Computed values

* cubic CdS(110) deposited on Mg3NF3(100), lattice match 2: r²SCAN+rVV10 ideal work of separation 0.573 J/m^2, minimum interfacial distance 2.38 Å, interface dipole potential step ΔV 1.23 eV
* Ti3AlC2(0001) deposited on GeSe(100): r²SCAN+rVV10 (remark: this method failed a lab check: work of separation) ideal work of separation 3.10 J/m^2
* Cu3Al(100) deposited on AlN(10-10): r²SCAN+rVV10 (remark: this method failed a lab check: work of separation) ideal work of separation 2.26 J/m^2
* HfN(100) deposited on ThN(111), lattice match 3: r²SCAN+rVV10 ideal work of separation 3.21 J/m^2, minimum interfacial distance 2.05 Å, work function difference (film minus the substrate) -2.36 eV
* Au(100) deposited on cubic CuI(100), lattice match 2: r²SCAN+rVV10 (remark: this method failed a lab check: work of separation) ideal work of separation 0.982 J/m^2
* ZnF2(101) deposited on TiO2(100) [P4_2/mnm]: r²SCAN+rVV10 ideal work of separation 1.82 J/m^2, minimum interfacial distance 1.97 Å, interface dipole potential step ΔV -0.499 eV
* Ag(111) deposited on monoclinic BiVO4(110): r²SCAN+rVV10 (remark: this method failed a lab check: work of separation) ideal work of separation 0.657 J/m^2
* KCl(100) deposited on Cu2O(110), lattice match 3: r²SCAN+rVV10 ideal work of separation 0.615 J/m^2, minimum interfacial distance 2.18 Å, interface dipole potential step ΔV -1.07 eV
* KI(100) deposited on AgYTe2(001): r²SCAN+rVV10 ideal work of separation 0.338 J/m^2, minimum interfacial distance 3.23 Å, interface dipole potential step ΔV -0.800 eV
* Pnma TiSi(001) on P4/nmm BiOF(001): r²SCAN+rVV10 (remark: this method failed a lab check: work of separation) ideal work of separation 1.14 J/m^2
* I4/mmm ZrAl3(001) on Pm-3m BaSnO3(110), fit 2: r²SCAN+rVV10 (remark: this method failed a lab check: work of separation) ideal work of separation 2.63 J/m^2
* Fm-3m TaC(100) on P6/mmm LaZn5(10-10): r²SCAN+rVV10 ideal work of separation 1.73 J/m^2, minimum interfacial distance 2.04 Å, work function difference (film minus the substrate) -0.613 eV
* Fm-3m KCl(100) on Pm-3m TlCl(100), fit 2: r²SCAN+rVV10 ideal work of separation 0.144 J/m^2, minimum interfacial distance 3.30 Å, interface dipole potential step ΔV -0.209 eV
* P2/c YTaO4(001) on P42/nmc HfO2(100): r²SCAN+rVV10 ideal work of separation 1.67 J/m^2, minimum interfacial distance 2.13 Å, interface dipole potential step ΔV 0.614 eV
* Au(100) deposited on TiSb2(110): r²SCAN+rVV10 ideal work of separation 2.24 J/m^2, minimum interfacial distance 2.59 Å, work function difference (film minus the substrate) 0.376 eV
* Au(111) deposited on Mg3P2O8(011): r²SCAN+rVV10 (remark: this method failed a lab check: work of separation) ideal work of separation 0.382 J/m^2
* LiCl(100) deposited on CoAsS(010): r²SCAN+rVV10 ideal work of separation 0.263 J/m^2, minimum interfacial distance 2.74 Å, interface dipole potential step ΔV -0.500 eV
* Fm-3m SrF2(111) on F-43m CdS(111)B, fit 3: r²SCAN+rVV10 ideal work of separation 0.605 J/m^2, minimum interfacial distance 2.49 Å, interface dipole potential step ΔV -0.605 eV
* Bi2Te2Se(0001) deposited on tetragonal PbTiO3(100): r²SCAN+rVV10 ideal work of separation 0.390 J/m^2, minimum interfacial distance 3.23 Å, interface dipole potential step ΔV -0.445 eV
* Pm-3m Ti3AlN(100) on P63/mmc BN(0001), fit 2: r²SCAN+rVV10 (remark: this method failed a lab check: work of separation) ideal work of separation 0.410 J/m^2
* bcc W(110) deposited on ScAl3N4(010) [wurtzite (11-20)]: r²SCAN+rVV10 (remark: this method failed a lab check: work of separation) ideal work of separation 2.54 J/m^2
* NaCl(100) deposited on Bi2Al4O9(010), lattice match 3: r²SCAN+rVV10 ideal work of separation 0.195 J/m^2, minimum interfacial distance 2.37 Å, interface dipole potential step ΔV 1.02 eV
* BeP2(11-1) deposited on hexagonal MoTe2(0001): r²SCAN+rVV10 ideal work of separation 0.428 J/m^2, minimum interfacial distance 3.38 Å, interface dipole potential step ΔV 0.0539 eV
* CuSe2(010) deposited on AlGaN2(100) [wurtzite (11-20)], lattice match 2: r²SCAN+rVV10 (remark: this method failed a lab check: work of separation) ideal work of separation 0.729 J/m^2